Computed values

1. Nb3B4 (Immm, No. 71), +3% [010]/[001] shear strain: PET-OMat-S (machine-learned potential) lowest zone-center optical phonon frequency (negative if imaginary) 188.5 cm⁻¹
2. HgMgSe2 (Cm, No. 8): hybrid DFT (HSE06) ΔHf -0.86 eV atom⁻¹
3. Cu4SrBaO4 (I-4m2, No. 119): rigid-ion Morse (force field) (remark: doubtful: it relaxed to a cell whose proportions differ from the given one's by over 8%) volume 14.9 Å^3/atom
4. Al3P2As (I-4m2, No. 119), (001)-plane biaxial strain: +2%: DFT (r2SCAN) lattice parameter along the a axis 3.996 Å, c-axis lattice parameter 16.28 Å, theoretical density 2.783 g/cc, average nearest-neighbour interatomic distance 2.406 Å, minimum distance from As to its nearest neighbors 2.452 Å, maximum first-shell As–neighbour separation r_max 2.452 Å
5. Zn2BeHgS2Se2 (P2, No. 3): hybrid DFT (HSE06) lattice parameter along the a axis 5.481 Å, length of lattice vector b 5.568 Å, c-axis lattice parameter 5.571 Å, theoretical density 5.494 g/cc, average nearest-neighbour interatomic distance 2.288 Å, lattice parameter β (conventional cell) 90.63 °
6. Ag2CaBaAs2 (P-3m1, No. 164), (11-20)-plane biaxial strain: +1%: BEEF-vdW lowest zone-center optical phonon frequency (negative if imaginary) 38.97 cm⁻¹
7. BiAsSe2Te (P2_1/m, No. 11), 3 GPa: HSE06+D3(BJ) calculated band gap 0.36 eV
8. V2CPb (P6_3/mmc, No. 194): PBEsol+DMFT largest screened d-shell local moment in the paramagnetic phase 0.187 μ_B, maximum short-time (τ = 0) d-shell moment 1.821 μ_B, mass enhancement m*/m 1.233
9. RbSnInBr6 (P312): PET-MAD-S 1.6 (machine-learned potential) ΔHf -1.29 eV atom⁻¹
10. zinc blende HgTe, (001)-plane biaxial strain: -3%: Stillinger-Weber (force field) strain energy 9.573 meV atom⁻¹, mean biaxial stress (tension positive) -1.538 GPa
11. Bi2Rb (Fd-3m, No. 227), at the lattice parameters of CsBi2: DFT (PBEsol) (remark: doubtful) N(E) within ~0.2 eV of EF 0.677 states/eV per atom
12. Zn2Cd3Se4Te (Cm, No. 8), 4 GPa: hybrid DFT (HSE06) lattice parameter along the a axis 21.64 Å, length of lattice vector b 4.177 Å, c-axis lattice parameter 5.951 Å, theoretical density 5.849 g/cc, average nearest-neighbour interatomic distance 2.497 Å, minimum distance from Se to its nearest neighbors 2.423 Å
13. AlLaCa2N (P4/mmm, No. 123): DFT (r2SCAN) theoretical density 3.525 g/cc, average nearest-neighbour interatomic distance 2.680 Å, lattice parameter along the a axis 4.930 Å, c-axis lattice parameter 5.041 Å, mean distance d_avg of the 12 nearest atoms from the Al site 3.512 Å
14. Rb2TeO2F4 (I4/m), -1.6% uniaxial strain along [001]: DFT (LDA) volume 16.2 Å^3/atom
15. AgAuMgLa (R3m, No. 160): DFT (r2SCAN) N(E) within ~0.2 eV of EF 0.663 states/eV per atom, Fermi-surface average of vF 5.154 10⁵ m/s, unscreened plasma energy averaged over polarisation directions 5.055 eV, ab-plane unscreened plasma frequency 5.617 eV, intraband plasma energy for polarisation parallel to the c axis 3.684 eV, orientation-averaged ρλ product 12.10 10⁻¹⁶ Ω m²
16. Ni2ScP2 (I4/mmm, No. 139): optPBE-vdW calculated band gap 0.00 eV
17. Sn2Pb3Si3 (Cmm2), -1% biaxial strain in the (001) plane: vdW-DF-cx volume 31.3 Å^3/atom
18. Mg5S4Se (R3m): SevenNet-l3i5 (machine-learned potential) volume 23.9 Å^3/atom
19. Zr3Cu2 (I4/mmm): HSE12s calculated band gap 0.00 eV
20. MgCa2NP (P4/mmm, No. 123): r2SCAN0+SOC calculated smallest valence-to-conduction band gap at the same k-point 1.238 eV
21. ZnCu2Cl4 (I-42m, No. 121): GFN1-xTB (tight binding) lowest zone-center optical phonon frequency (negative if imaginary) 69.17 cm⁻¹
22. Ta2V (P-3m1, No. 164): DFT (r2SCAN) phonon-limited in-plane resistivity ρab at 300 K 32.55 uOhm cm, 300 K lattice-scattering resistivity along c 26.32 uOhm cm, dimensionless electron–phonon coupling λel-ph 1.134, average distance an electron travels between collisions at 300 K 2.083 nm
23. Al2GaZr (I4/mmm, No. 139), 20 GPa: DFT (r2SCAN) relative volume variation -12.81 %
24. Sc2MgN (R-3m, No. 166): hybrid DFT (HSE06) lowest zone-center optical phonon frequency (negative if imaginary) 118.8 cm⁻¹
25. NiAs-type CrS (P6_3/mmc, No. 194), at the lattice parameters of NbS: DFT (PBEsol) average nearest-neighbour interatomic distance 2.500 Å, mean distance d_avg of the 6 nearest atoms from the Cr site 2.500 Å
26. TiRhP (P-62m): DFT (PBEsol) (remark: without LO-TO splitting) highest Γ-point phonon frequency 395 cm⁻¹
27. NiCu2ScB (P4/mmm, No. 123), at the lattice parameters of ScIr2NiB: DFT (r2SCAN) net magnetization 0.00 μB per atom
28. ZnMg3O4 (Pm-3m, No. 221), (001)-plane biaxial strain: +1%: DFT (PBEsol) calculated smallest valence-to-conduction band gap at the same k-point 3.233 eV
29. Mg2Sc2Ni (Fmmm): DFT (r2SCAN) (remark: doubtful: the k-mesh, or the interpolation on it, may be too coarse) volume 20.3 Å^3/atom
30. NbPt (Pmma): PET-OMat-S (machine-learned potential) (remark: without LO-TO splitting) highest Γ-point phonon frequency 204 cm⁻¹
31. MgCdZn3S5 (R3m): GW (G0W0 from PBE) calculated band gap 2.80 eV
32. GeSb2S4 (R-3m, No. 166): rVV10 B0 42 GPa